Computed values

[DFT (r2SCAN)] Hf5Ti2B2 (space group P21): cell volume per atom = 17.2 Å³ per atom
[r2SCAN+rVV10] gadolinium copper oxide GdCu3O3 (space group P2/c): E_form = -1.64 eV per atom